DFT results

Q: What does r²SCAN give for MnP-type cobalt monophosphide?
A: The net magnetization is 0.14 μB/atom.

Q: What does r²SCAN give for Sn2TiO4 in C2/m?
A: The net magnetization is 0.00 μB/atom.

Task: estimate the r²SCAN result for Sb2SiS6 in C2/c.
Answer: net magnetization 0.00 μB/atom

Q: What does r²SCAN give for Tl4O4C in Pc?
A: The net magnetization is 0.00 μB/atom.

Q: What does r²SCAN+U give for γ-LiFeO2 in I41/amd?
A: The net magnetization is 0.00 μB/atom.

Task: estimate the r²SCAN result for SrCuS2O6 in C2/c.
Answer: net magnetization 0.00 μB/atom

Q: What does r²SCAN give for La2Li9As5 in P63mc?
A: The net magnetization is 0.00 μB/atom.

Q: What does GGA-PBEsol give for Y2MoFe3 in P63/mmc?
A: The net magnetization is 0.00 μB/atom.